Computed values

ordered FeSn0.5Si0.5 [P4/mmm, no. 123]
functional: DFT-PBEsol
remark: without LO-TO splitting
highest Γ-point phonon frequency: 383 cm-1

Sr2NCl [R-3m]
functional: DFT-PBEsol
remark: without LO-TO splitting
highest Γ-point phonon frequency: 388 cm-1

Sb6TeO12 [R-3, no. 148]
functional: SevenNet-l3i5 (machine-learned potential)
remark: without LO-TO splitting
highest Γ-point phonon frequency: 707 cm-1

Lu2GeO2 [I4/mmm, no. 139]
functional: MACE-MPA-0 (machine-learned potential)
remark: without LO-TO splitting
highest Γ-point phonon frequency: 552 cm-1